Q: What does DFT (r2SCAN) give for SrPd(SeO3)2 (C2/c) (at 300 K)?
A: The cubic forces at classical thermal displacements percent of harmonic is 17, the four phonon percent of heat carrying phonons scattering is 14 and the tunnelling percent of conductivity is 12.

Q: What does HSE06+SOC give for negative charge carriers (e⁻) in RbAuCl4 (rubidium tetrachloroaurate(III)) (C2/c) (remark: The electrons are so heavy that they may hop rather than move in bands, which the calculation assumes)?
A: The Seebeck coefficient at 300 K (doping 1e+18 per cm³) is -768 μV/K, the Seebeck coefficient at 300 K (doping 1e+19 per cm³) is -569 μV/K, the Seebeck coefficient at 300 K (doping 1e+20 per cm³) is -371 μV/K and the Seebeck coefficient at 300 K (doping 1e+21 per cm³) is -171 μV/K.